First-principles data

| Compound | Theory | d$_{TS}$(Pt-F), breaking bond [Å] | abs(ν$_{imag}$) at the TS, rigid slab [cm-1] | net atomic Bader charges summed over the adsorbate in the transition state [e] | ZPE correction to E$_a$,fwd [eV] |
|---|---|---|---|---|---|
| the reaction PtF* → Pt* + F* on Pt(111) | rev-vdW-DF2 | 4.72 | 32 | -0.59 | -0.02 |